Simulation summary

Task: estimate the SevenNet-0 (machine-learned potential) result for IrTi$_{3}$Nb$_{2}$ (space group R$\bar{3}$m) (lattice fixed to that of Zr$_{2}$Ti$_{3}$Ir).
Answer: frequency of the lowest Γ-point optical mode (negative values denote imaginary frequencies) -26.21 1/cm

Task: estimate the DFT (PBEsol) result for ordered Mg$_{3}$Ga$_{0.5}$Al$_{0.5}$ (space group P4/mmm).
Answer: bulk resistivity at room temperature 7.0 μΩ cm

Task: estimate the DFT (PBEsol) result for Mg$_{3}$NSb (space group Pm$\bar{3}$m) (at 15 GPa) (remark: doubtful).
Answer: static dielectric constant 26.4

Task: estimate the hybrid DFT (HSE06) result for Sr2Mn2OTe2F2 (space group I4/mmm) (-0.5% uniaxial strain along [110]).
Answer: computed band gap E$_{g}$ 2.37 eV

Task: estimate the DFT (r2SCAN) result for ordered In$_{0.5}$Al$_{0.5}$P$_{0.5}$Sb$_{0.5}$ (space group Pmm2).
Answer: frequency of the lowest Γ-point optical mode (negative values denote imaginary frequencies) 36.01 1/cm

Task: estimate the MACE-MPA-0 (machine-learned potential) result for La$_{3}$As$_{2}$P (space group P$\bar{3}$m1) (remark: without LO-TO splitting).
Answer: maximum zone-center phonon frequency (no LO-TO splitting) 232 1/cm

Task: estimate the PET-MAD-S 1.6 (machine-learned potential) result for Ti4RuPd (space group P4/mmm) (-3% biaxial strain in the (001) plane).
Answer: frequency of the lowest Γ-point optical mode (negative values denote imaginary frequencies) 88.80 1/cm

Task: estimate the Stillinger-Weber (force field) result for Hg$_{3}$Cd$_{3}$Se$_{5}$Te (space group P3m1).
Answer: volume 28.8 A^3/atom

Q: What does DFT (PBEsol) give for Nb$_{3}$TiC$_{4}$ (space group Pm$\bar{3}$m) (remark: without LO-TO splitting)?
A: The maximum zone-center phonon frequency (no LO-TO splitting) is 616 1/cm.

Task: estimate the DFT (PBEsol) result for Mn$_{2}$SrP$_{2}$ (space group P$\bar{3}$m1).
Answer: density of electronic states g(E) within roughly 0.2 eV on either side of the Fermi level 0.683 states/eV per atom, spin polarization near E$_{F}$ 14.98 % and maximum local spin moment 1.734 Bohr magnetons

Q: What does HSE06+D3(BJ) give for TiHf$_{2}$S$_{2}$Se$_{4}$ (space group C2/m)?
A: The computed band gap E$_{g}$ is 0.86 eV.

Task: estimate the DFT (r2SCAN) result for SrPbO3 (space group I4/mcm).
Answer: conduction-band effective mass 0.24 mₑ

Q: What does PET-OMat-S (machine-learned potential) give for SrPbTi2O6 (space group Pmm2) (remark: doubtful: it relaxed to a cell whose proportions differ from the given one's by over 8%; without LO-TO splitting)?
A: The maximum zone-center phonon frequency (no LO-TO splitting) is 749 1/cm.

Task: estimate the r2SCAN+D3(BJ)+SOC result for NbW3S2Se6 (space group P3m1).
Answer: formation energy -0.76 eV per atom

Q: What does DFT (PBEsol) give for PdNi$_{2}$V (space group P4/mmm)?
A: The magnetization M is 0.27 μB per atom.

Q: What does DFT (PBEsol) give for NiLa$_{2}$As$_{2}$ (space group I4/mmm)?
A: The volume is 25.4 A^3/atom.